Computed values

With r²SCAN, we obtain for Mo$_4$Lu$_2$O$_{15}$ (P2$_1$/c, #14) a shear modulus of elasticity of 32 GPa and a Young modulus of 79 GPa. As measured, ScAlO3 (Pnma) has a shear modulus of 140 GPa (perovskite, isotropic aggregate value). With r²SCAN, we obtain for ScAlO3 perovskite (Pnma) a shear modulus of elasticity of 132 GPa and a Young modulus of 331 GPa. Calculations on ZnBeSi$_2$P$_4$ (I$\bar{4}$2m, #121) with r²SCAN yield a shear modulus of elasticity of 68 GPa and a Young modulus of 166 GPa. Calculations on Li2AgBi (F-43m) with r²SCAN+rVV10 yield a shear modulus of elasticity of 19 GPa and a Young modulus of 49 GPa. With r²SCAN, we obtain for Rh$_4$SrSi$_3$ (P4/mmm, #123) a shear modulus of elasticity of 66 GPa and a Young modulus of 163 GPa. Calculations on Bi$_2$AlGa (I$\bar{4}$2d, #122) with r²SCAN+rVV10 yield a shear modulus of elasticity of 25 GPa and a Young modulus of 64 GPa. Calculations on Rb3Hg4Bi2 (C2/m) with GGA-PBEsol yield a shear modulus of elasticity of 11 GPa and a Young modulus of 27 GPa. Calculations on RbScS2 (R-3m) with r²SCAN yield a shear modulus of elasticity of 33 GPa and a Young modulus of 81 GPa. Calculations on Ti$_3$CN$_2$ (Immm, #71) with r²SCAN yield a shear modulus of elasticity of 208 GPa and a Young modulus of 502 GPa. Calculations on Fe$_4$CaB$_4$ (P4$_2$/n, #86) with r²SCAN yield a shear modulus of elasticity of 126 GPa and a Young modulus of 298 GPa. With r²SCAN, we obtain for Hf5CuBi3 (P63/mcm) a shear modulus of elasticity of 60 GPa and a Young modulus of 154 GPa. Calculations on In$_2$Ti$_2$N (R$\bar{3}$m, #166) with r²SCAN yield a shear modulus of elasticity of 58 GPa and a Young modulus of 148 GPa.